Formula & System & Theory & Largest local d moment surviving at long times in the paramagnet [μB] & Maximum short-time (τ = 0) d-shell moment [μB] \\
\hline
Cu2Sb-type manganese aluminum germanide & uniaxial [001] strain of +2% & PBEsol+DMFT & 2.225 & 2.760 \\